{"compound": "amorphous Ga-Zn mixed oxide with a molar Ga-to-Zn ratio of 1:1", "system": "O atom (neighbours Ga at 1.89 Å (which has 5 O), Ga at 1.97 Å (4 O), Zn at 2.05 Å (4 O), Zn at 2.11 Å (4 O)), defect-free quenched configuration #7, spectral broadening 1 eV, measured ZnO peak used as the energy calibration standard", "method": "r2SCAN with half a core hole", "remark": "such values missed their lab check; a learned potential made the glass", "leading-edge position of the O K-edge XAS at σ_abs = 0.25 Mb [eV]": 532.63, "center of gravity of the O K-edge absorption from 528 to 548 eV [eV]": 539.14, "position of the only O K-edge absorption peak [eV]": 539.2}
{"compound": "non-crystalline InGaZnO₄ formed by cooling at 270 kelvin per picosecond", "system": "O atom (neighbours Zn at 1.94 Å (which has 4 O), Zn at 2.05 Å (4 O), In at 2.07 Å (5 O), Zn at 2.13 Å (4 O); 1.94 Å from the defect) at an O vacancy (charge +2; the missing O was bonded to 1 In, 1 Ga and 1 Zn; nearest metals Zn at 1.9 Å, In at 2.2 Å, Zn at 2.5 Å, Ga at 3.1 Å and Zn at 3.4 Å), 1 eV line broadening, absolute energy scale set by the measured peak of ZnO", "method": "r2SCAN with a full core hole", "remark": "such values missed their lab check; a learned potential made the glass; includes a lasting rearrangement of the glass", "leading-edge position of the O K-edge XAS at σ_abs = 0.25 Mb [eV]": 531.61, "center of gravity of the O K-edge absorption from 528 to 548 eV [eV]": 538.67, "O K-edge XANES peak energy (peak 1 of 4) [eV]": 533.7, "photon energy of O K-edge absorption peak 2 of 4 [eV]": 539.3, "energy of the 3rd of 4 peaks in the O K-edge XAS spectrum [eV]": 542.8, "energy position of peak 4 of 4 in the O K-edge X-ray absorption near-edge structure [eV]": 545.4}
{"compound": "amorphous In-Ga-Zn-O (In:Ga:Zn = 3:1:2)", "system": "O atom (of a hydroxyl; neighbours Zn at 2.00 Å (which has 4 O), In at 2.21 Å (5 O), In at 2.27 Å (6 O); H at 0.971 Å; 0.97 Å from the defect) at interstitial H (charge +1; as a hydroxyl; nearest metals Zn at 2.2 Å, Ga at 2.5 Å, In at 2.6 Å, In at 2.9 Å and In at 2.9 Å), 1 eV line broadening, absolute energy scale set by the measured peak of ZnO", "method": "r2SCAN with half a core hole", "remark": "such values missed their lab check; a learned potential made the glass", "leading-edge position of the O K-edge XAS at σ_abs = 0.25 Mb [eV]": 533.91, "center of gravity of the O K-edge absorption from 528 to 548 eV [eV]": 539.94, "O K-edge XANES peak energy (peak 1 of 2) [eV]": 538.2, "photon energy of O K-edge absorption peak 2 of 2 [eV]": 540.1}
{"compound": "amorphous In-Zn mixed oxide with a molar In-to-Zn ratio of 5:1", "system": "O atom (neighbours In at 2.08 Å (which has 6 O), In at 2.17 Å (6 O), In at 2.28 Å (5 O), In at 2.29 Å (6 O)), defect-free quenched configuration #7, spectral broadening 1 eV, measured ZnO peak used as the energy calibration standard", "method": "r2SCAN with half a core hole", "remark": "such values missed their lab check; a learned potential made the glass", "leading-edge position of the O K-edge XAS at σ_abs = 0.25 Mb [eV]": 531.60, "center of gravity of the O K-edge absorption from 528 to 548 eV [eV]": 538.21, "O K-edge XANES peak energy (peak 1 of 3) [eV]": 533.5, "photon energy of O K-edge absorption peak 2 of 3 [eV]": 537.0, "energy of the 3rd of 3 peaks in the O K-edge XAS spectrum [eV]": 546.0}
{"compound": "amorphous Ga-Zn mixed oxide with a molar Ga-to-Zn ratio of 2:1", "system": "O atom (neighbours Ga at 1.83 Å (which has 4 O), Ga at 1.84 Å (4 O), Zn at 2.02 Å (4 O)), defect-free quenched configuration #7, spectral broadening 1 eV, measured ZnO peak used as the energy calibration standard", "method": "LAK with a full core hole on r2SCAN geometries", "remark": "such values missed their lab check; a learned potential made the glass", "leading-edge position of the O K-edge XAS at σ_abs = 0.25 Mb [eV]": 532.69, "center of gravity of the O K-edge absorption from 528 to 548 eV [eV]": 538.56, "position of the only O K-edge absorption peak [eV]": 535.6}
{"compound": "amorphous In-Zn mixed oxide with a molar In-to-Zn ratio of 1:1", "system": "mean spectrum of 56 random O atoms, non-defective, convolved with a 1 eV broadening function, energies calibrated using the peak observed for ZnO", "method": "LAK with a full core hole on r2SCAN geometries", "remark": "such values missed their lab check; a learned potential made the glass", "leading-edge position of the O K-edge XAS at σ_abs = 0.25 Mb [eV]": 531.51, "center of gravity of the O K-edge absorption from 528 to 548 eV [eV]": 538.28, "O K-edge XANES peak energy (peak 1 of 2) [eV]": 533.7, "photon energy of O K-edge absorption peak 2 of 2 [eV]": 537.4}
{"compound": "amorphous In-Ga-Zn-O (In:Ga:Zn = 1:1:2)", "system": "O atom (neighbours Ga at 1.86 Å (which has 4 O), Zn at 1.95 Å (4 O), Zn at 1.97 Å (4 O), Zn at 2.00 Å (4 O)), defect-free quenched configuration #7, spectral broadening 1 eV, measured ZnO peak used as the energy calibration standard", "method": "LAK with a full core hole on r2SCAN geometries", "remark": "such values missed their lab check; a learned potential made the glass", "leading-edge position of the O K-edge XAS at σ_abs = 0.25 Mb [eV]": 532.84, "center of gravity of the O K-edge absorption from 528 to 548 eV [eV]": 539.12, "O K-edge XANES peak energy (peak 1 of 3) [eV]": 535.5, "photon energy of O K-edge absorption peak 2 of 3 [eV]": 537.6, "energy of the 3rd of 3 peaks in the O K-edge XAS spectrum [eV]": 544.3}
{"compound": "amorphous In-Ga mixed oxide with a molar In-to-Ga ratio of 1:1", "system": "O atom (of a hydroxyl; neighbours In at 2.16 Å (which has 5 O), In at 2.36 Å (6 O); H at 0.976 Å; 0.98 Å from the defect) at interstitial H (charge +1; as a hydroxyl; nearest metals In at 2.6 Å, In at 2.6 Å, In at 3.0 Å, In at 3.4 Å and In at 3.4 Å), 1 eV line broadening, absolute energy scale set by the measured peak of ZnO", "method": "r2SCAN with a full core hole", "remark": "such values missed their lab check; a learned potential made the glass", "leading-edge position of the O K-edge XAS at σ_abs = 0.25 Mb [eV]": 533.04, "center of gravity of the O K-edge absorption from 528 to 548 eV [eV]": 538.71, "O K-edge XANES peak energy (peak 1 of 2) [eV]": 535.5, "photon energy of O K-edge absorption peak 2 of 2 [eV]": 538.5}
{"compound": "amorphous Ga-Zn mixed oxide with a molar Ga-to-Zn ratio of 1:2", "system": "O atom (of a hydroxyl; neighbours Zn at 2.00 Å (which has 4 O), Zn at 2.05 Å (4 O), Zn at 2.34 Å (5 O); H at 0.981 Å; 0.98 Å from the defect) at interstitial H (charge +1; as a hydroxyl; nearest metals Zn at 2.3 Å, Zn at 2.4 Å, Ga at 2.6 Å, Zn at 2.7 Å and Zn at 3.1 Å), 1 eV line broadening, absolute energy scale set by the measured peak of ZnO", "method": "r2SCAN with a full core hole", "remark": "such values missed their lab check; a learned potential made the glass; includes a lasting rearrangement of the glass", "leading-edge position of the O K-edge XAS at σ_abs = 0.25 Mb [eV]": 533.60, "center of gravity of the O K-edge absorption from 528 to 548 eV [eV]": 539.34, "O K-edge XANES peak energy (peak 1 of 3) [eV]": 536.8, "photon energy of O K-edge absorption peak 2 of 3 [eV]": 539.0, "energy of the 3rd of 3 peaks in the O K-edge XAS spectrum [eV]": 546.2}
{"compound": "amorphous In-Ga-Zn-O (In:Ga:Zn = 1:3:2)", "system": "O atom (neighbours Ga at 1.84 Å (which has 4 O), Zn at 1.98 Å (4 O), Ga at 2.01 Å (5 O), Zn at 2.16 Å (5 O)), defect-free quenched configuration #6, spectral broadening 1 eV, measured ZnO peak used as the energy calibration standard", "method": "r2SCAN with a full core hole", "remark": "such values missed their lab check; a learned potential made the glass", "leading-edge position of the O K-edge XAS at σ_abs = 0.25 Mb [eV]": 532.90, "center of gravity of the O K-edge absorption from 528 to 548 eV [eV]": 538.78, "O K-edge XANES peak energy (peak 1 of 3) [eV]": 535.5, "photon energy of O K-edge absorption peak 2 of 3 [eV]": 541.8, "energy of the 3rd of 3 peaks in the O K-edge XAS spectrum [eV]": 546.0}
{"compound": "amorphous In-Ga-Zn-O (In:Ga:Zn = 3:1:1)", "system": "O atom (neighbours Zn at 1.93 Å (which has 4 O), In at 2.08 Å (5 O), In at 2.09 Å (5 O)), defect-free quenched configuration #8, spectral broadening 1 eV, measured ZnO peak used as the energy calibration standard", "method": "LAK with a full core hole on r2SCAN geometries", "remark": "such values missed their lab check; a learned potential made the glass", "leading-edge position of the O K-edge XAS at σ_abs = 0.25 Mb [eV]": 531.29, "center of gravity of the O K-edge absorption from 528 to 548 eV [eV]": 538.52, "O K-edge XANES peak energy (peak 1 of 3) [eV]": 533.2, "photon energy of O K-edge absorption peak 2 of 3 [eV]": 536.8, "energy of the 3rd of 3 peaks in the O K-edge XAS spectrum [eV]": 540.4}
{"compound": "amorphous In-Ga-Zn oxide (In:Ga:Zn = 2:3:1)", "system": "O atom (of a hydroxyl; neighbours Ga at 1.88 Å (which has 4 O), In at 2.15 Å (6 O); H at 0.975 Å; 0.98 Å from the defect) at interstitial H (charge +1; as a hydroxyl; nearest metals Ga at 2.4 Å, Ga at 2.6 Å, In at 2.7 Å, Ga at 2.8 Å and Ga at 3.0 Å), 1 eV broadening, energy scale calibrated to ZnO's measured peak", "method": "r2SCAN with a full core hole", "remark": "such values missed their lab check; a learned potential made the glass", "leading-edge position of the O K-edge XAS at σ_abs = 0.25 Mb [eV]": 534.27, "center of gravity of the O K-edge absorption from 528 to 548 eV [eV]": 539.27, "position of the only O K-edge absorption peak [eV]": 536.1}
{"compound": "amorphous In-Ga oxide (In:Ga = 2:1)", "system": "O atom (neighbours Ga at 1.88 Å (which has 4 O), In at 2.27 Å (5 O), In at 2.28 Å (6 O), In at 2.30 Å (6 O)), defect-free, quenched sample 5, 1 eV broadening, energy scale calibrated to ZnO's measured peak", "method": "r2SCAN with half a core hole", "remark": "such values missed their lab check; a learned potential made the glass", "leading-edge position of the O K-edge XAS at σ_abs = 0.25 Mb [eV]": 532.03, "center of gravity of the O K-edge absorption from 528 to 548 eV [eV]": 538.42, "O K-edge XANES peak energy (peak 1 of 2) [eV]": 534.1, "photon energy of O K-edge absorption peak 2 of 2 [eV]": 538.1}
{"compound": "In₂O₃ in the amorphous phase", "system": "mean spectrum of 8 random O atoms, defect-free quenched configuration #6, spectral broadening 1 eV, measured ZnO peak used as the energy calibration standard", "method": "r2SCAN with a full core hole", "remark": "such values missed their lab check; a learned potential made the glass", "leading-edge position of the O K-edge XAS at σ_abs = 0.25 Mb [eV]": 531.74, "center of gravity of the O K-edge absorption from 528 to 548 eV [eV]": 538.33, "O K-edge XANES peak energy (peak 1 of 2) [eV]": 533.5, "photon energy of O K-edge absorption peak 2 of 2 [eV]": 539.2}
{"compound": "amorphous In-Ga-Zn oxide (In:Ga:Zn = 3:2:1)", "system": "O atom (neighbours Ga at 1.85 Å (which has 4 O), In at 2.21 Å (6 O), In at 2.21 Å (6 O), Ga at 2.22 Å (5 O)), defect-free, quenched sample 4, 1 eV broadening, energy scale calibrated to ZnO's measured peak", "method": "r2SCAN with a full core hole", "remark": "such values missed their lab check; a learned potential made the glass", "leading-edge position of the O K-edge XAS at σ_abs = 0.25 Mb [eV]": 531.89, "center of gravity of the O K-edge absorption from 528 to 548 eV [eV]": 538.64, "O K-edge XANES peak energy (peak 1 of 3) [eV]": 534.3, "photon energy of O K-edge absorption peak 2 of 3 [eV]": 538.0, "energy of the 3rd of 3 peaks in the O K-edge XAS spectrum [eV]": 543.4}
{"compound": "amorphous In-Ga mixed oxide with a molar In-to-Ga ratio of 1:2", "system": "O atom (neighbours Ga at 1.84 Å (which has 4 O), Ga at 1.89 Å (5 O), Ga at 2.11 Å (5 O)), defect-free quenched configuration #7, spectral broadening 1 eV, measured ZnO peak used as the energy calibration standard", "method": "LAK with a full core hole on r2SCAN geometries", "remark": "such values missed their lab check; a learned potential made the glass", "leading-edge position of the O K-edge XAS at σ_abs = 0.25 Mb [eV]": 532.53, "center of gravity of the O K-edge absorption from 528 to 548 eV [eV]": 538.75, "O K-edge XANES peak energy (peak 1 of 3) [eV]": 534.7, "photon energy of O K-edge absorption peak 2 of 3 [eV]": 537.0, "energy of the 3rd of 3 peaks in the O K-edge XAS spectrum [eV]": 546.2}
{"compound": "amorphous Ga-Zn oxide (Ga:Zn = 5:1)", "system": "O atom (neighbours Ga at 1.79 Å (which has 4 O), Ga at 1.96 Å (5 O), Zn at 1.97 Å (4 O)), defect-free, quenched sample 8, 1 eV broadening, energy scale calibrated to ZnO's measured peak", "method": "r2SCAN with half a core hole", "remark": "such values missed their lab check; a learned potential made the glass", "leading-edge position of the O K-edge XAS at σ_abs = 0.25 Mb [eV]": 532.53, "center of gravity of the O K-edge absorption from 528 to 548 eV [eV]": 538.99, "O K-edge XANES peak energy (peak 1 of 3) [eV]": 535.5, "photon energy of O K-edge absorption peak 2 of 3 [eV]": 538.6, "energy of the 3rd of 3 peaks in the O K-edge XAS spectrum [eV]": 541.6}
{"compound": "amorphous In-Ga oxide (In:Ga = 1:5)", "system": "O atom (neighbours Ga at 1.81 Å (which has 4 O), Ga at 1.82 Å (4 O), In at 2.13 Å (6 O)), defect-free, quenched sample 4, 1 eV broadening, energy scale calibrated to ZnO's measured peak", "method": "r2SCAN with a full core hole", "remark": "such values missed their lab check; a learned potential made the glass", "leading-edge position of the O K-edge XAS at σ_abs = 0.25 Mb [eV]": 532.87, "center of gravity of the O K-edge absorption from 528 to 548 eV [eV]": 538.91, "O K-edge XANES peak energy (peak 1 of 3) [eV]": 534.9, "photon energy of O K-edge absorption peak 2 of 3 [eV]": 538.8, "energy of the 3rd of 3 peaks in the O K-edge XAS spectrum [eV]": 545.6}
{"compound": "amorphous In-Ga-Zn-O (In:Ga:Zn = 2:1:3)", "system": "O atom (neighbours Zn at 2.05 Å (which has 4 O), Zn at 2.06 Å (4 O), In at 2.14 Å (6 O), In at 2.16 Å (6 O)), defect-free quenched configuration #4, spectral broadening 1 eV, measured ZnO peak used as the energy calibration standard", "method": "r2SCAN with half a core hole", "remark": "such values missed their lab check; a learned potential made the glass", "leading-edge position of the O K-edge XAS at σ_abs = 0.25 Mb [eV]": 531.77, "center of gravity of the O K-edge absorption from 528 to 548 eV [eV]": 538.48, "O K-edge XANES peak energy (peak 1 of 3) [eV]": 533.9, "photon energy of O K-edge absorption peak 2 of 3 [eV]": 537.8, "energy of the 3rd of 3 peaks in the O K-edge XAS spectrum [eV]": 541.0}
{"compound": "amorphous In-Zn mixed oxide with a molar In-to-Zn ratio of 2:1", "system": "O atom (of a hydroxyl; neighbours Zn at 2.14 Å (which has 5 O), In at 2.17 Å (6 O), In at 2.22 Å (6 O); H at 0.980 Å; 0.98 Å from the defect) at interstitial H (charge +1; as a hydroxyl; nearest metals In at 2.6 Å, In at 2.6 Å, Zn at 2.7 Å, Zn at 2.8 Å and Zn at 3.0 Å), 1 eV line broadening, absolute energy scale set by the measured peak of ZnO", "method": "r2SCAN with half a core hole", "remark": "such values missed their lab check; a learned potential made the glass; includes a lasting rearrangement of the glass", "leading-edge position of the O K-edge XAS at σ_abs = 0.25 Mb [eV]": 533.63, "center of gravity of the O K-edge absorption from 528 to 548 eV [eV]": 539.89, "O K-edge XANES peak energy (peak 1 of 2) [eV]": 538.1, "photon energy of O K-edge absorption peak 2 of 2 [eV]": 541.4}
{"compound": "amorphous In-Ga-Zn oxide (In:Ga:Zn = 1:4:1)", "system": "O atom (neighbours Ga at 1.88 Å (which has 5 O), Ga at 1.91 Å (6 O), Ga at 2.02 Å (5 O)), defect-free, quenched sample 1, 1 eV broadening, energy scale calibrated to ZnO's measured peak", "method": "r2SCAN with a full core hole", "remark": "such values missed their lab check; a learned potential made the glass", "leading-edge position of the O K-edge XAS at σ_abs = 0.25 Mb [eV]": 532.30, "center of gravity of the O K-edge absorption from 528 to 548 eV [eV]": 539.11, "O K-edge XANES peak energy (peak 1 of 2) [eV]": 534.0, "photon energy of O K-edge absorption peak 2 of 2 [eV]": 542.1}
{"compound": "amorphous In-Zn oxide (In:Zn = 1:5)", "system": "O atom (of a hydroxyl; neighbours Zn at 2.01 Å (which has 4 O), Zn at 2.14 Å (4 O), In at 2.49 Å (6 O); H at 0.976 Å; 0.98 Å from the defect) at interstitial H (charge +1; as a hydroxyl; nearest metals Zn at 2.4 Å, Zn at 2.4 Å, Zn at 2.6 Å, Zn at 2.6 Å and In at 2.7 Å), 1 eV broadening, energy scale calibrated to ZnO's measured peak", "method": "r2SCAN with a full core hole", "remark": "such values missed their lab check; a learned potential made the glass", "leading-edge position of the O K-edge XAS at σ_abs = 0.25 Mb [eV]": 533.53, "center of gravity of the O K-edge absorption from 528 to 548 eV [eV]": 538.80, "O K-edge XANES peak energy (peak 1 of 2) [eV]": 535.5, "photon energy of O K-edge absorption peak 2 of 2 [eV]": 544.8}
{"compound": "amorphous In-Ga-Zn-O (In:Ga:Zn = 10:1:1)", "system": "O atom (neighbours Ga at 1.85 Å (which has 5 O), In at 2.08 Å (5 O), In at 2.11 Å (5 O)), defect-free quenched configuration #7, spectral broadening 1 eV, measured ZnO peak used as the energy calibration standard", "method": "r2SCAN with a full core hole", "remark": "such values missed their lab check; a learned potential made the glass", "leading-edge position of the O K-edge XAS at σ_abs = 0.25 Mb [eV]": 531.89, "center of gravity of the O K-edge absorption from 528 to 548 eV [eV]": 538.54, "O K-edge XANES peak energy (peak 1 of 2) [eV]": 534.2, "photon energy of O K-edge absorption peak 2 of 2 [eV]": 536.7}
{"compound": "amorphous In-Ga oxide (In:Ga = 3:1)", "system": "O atom (neighbours Ga at 1.87 Å (which has 5 O), Ga at 1.92 Å (4 O), In at 2.33 Å (6 O), In at 2.45 Å (6 O); 1.84 Å from the defect) at an O vacancy (charge +2; the missing O was bonded to 3 In and 1 Ga; nearest metals In at 2.1 Å, Ga at 2.4 Å, In at 2.5 Å, In at 2.7 Å and Ga at 3.3 Å), 1 eV broadening, energy scale calibrated to ZnO's measured peak", "method": "r2SCAN with half a core hole", "remark": "such values missed their lab check; a learned potential made the glass", "leading-edge position of the O K-edge XAS at σ_abs = 0.25 Mb [eV]": 531.98, "center of gravity of the O K-edge absorption from 528 to 548 eV [eV]": 538.99, "O K-edge XANES peak energy (peak 1 of 3) [eV]": 534.1, "photon energy of O K-edge absorption peak 2 of 3 [eV]": 538.9, "energy of the 3rd of 3 peaks in the O K-edge XAS spectrum [eV]": 542.6}
{"compound": "amorphous In-Zn mixed oxide with a molar In-to-Zn ratio of 1:2", "system": "O atom (neighbours In at 2.04 Å (which has 5 O), Zn at 2.07 Å (5 O), In at 2.09 Å (6 O)), defect-free quenched configuration #1, spectral broadening 1 eV, measured ZnO peak used as the energy calibration standard", "method": "r2SCAN with a full core hole", "remark": "such values missed their lab check; a learned potential made the glass", "leading-edge position of the O K-edge XAS at σ_abs = 0.25 Mb [eV]": 531.03, "center of gravity of the O K-edge absorption from 528 to 548 eV [eV]": 538.27, "O K-edge XANES peak energy (peak 1 of 3) [eV]": 532.9, "photon energy of O K-edge absorption peak 2 of 3 [eV]": 535.0, "energy of the 3rd of 3 peaks in the O K-edge XAS spectrum [eV]": 540.5}
{"compound": "amorphous In-Ga-Zn-O (In:Ga:Zn = 1:2:1)", "system": "O atom (of a hydroxyl; neighbours Ga at 1.93 Å (which has 5 O), Ga at 1.93 Å (4 O); H at 0.970 Å; 0.97 Å from the defect) at interstitial H (charge +1; as a hydroxyl; nearest metals Ga at 2.5 Å, Ga at 2.5 Å, Zn at 2.9 Å, In at 3.0 Å and In at 4.0 Å), 1 eV line broadening, absolute energy scale set by the measured peak of ZnO", "method": "r2SCAN with a full core hole", "remark": "such values missed their lab check; a learned potential made the glass; includes a lasting rearrangement of the glass", "leading-edge position of the O K-edge XAS at σ_abs = 0.25 Mb [eV]": 534.11, "center of gravity of the O K-edge absorption from 528 to 548 eV [eV]": 539.31, "O K-edge XANES peak energy (peak 1 of 2) [eV]": 536.2, "photon energy of O K-edge absorption peak 2 of 2 [eV]": 539.0}
{"compound": "amorphous In-Ga-Zn-O (In:Ga:Zn = 2:2:1)", "system": "O atom (of a hydroxyl; neighbours Ga at 1.87 Å (which has 4 O), Ga at 2.05 Å (5 O); H at 0.997 Å; 1.0 Å from the defect) at interstitial H (charge +1; as a hydroxyl; nearest metals Ga at 2.2 Å, Ga at 2.5 Å, Ga at 2.7 Å, In at 2.8 Å and Ga at 3.3 Å), 1 eV line broadening, absolute energy scale set by the measured peak of ZnO", "method": "r2SCAN with half a core hole", "remark": "such values missed their lab check; a learned potential made the glass", "leading-edge position of the O K-edge XAS at σ_abs = 0.25 Mb [eV]": 534.06, "center of gravity of the O K-edge absorption from 528 to 548 eV [eV]": 540.33, "O K-edge XANES peak energy (peak 1 of 3) [eV]": 536.5, "photon energy of O K-edge absorption peak 2 of 3 [eV]": 539.3, "energy of the 3rd of 3 peaks in the O K-edge XAS spectrum [eV]": 541.5}